Simulation summary

Compound, Theory, Compressional wave velocity v_p [km s⁻¹], Transverse sound velocity v_t [km s⁻¹], θ_D [K], observed
skutterudite EuOs4Sb12, RPBE, 4.05, 2.22, 249, "Debye temperature 304 K (filled skutterudite, single crystal, calorimetric, with separate Einstein mode)"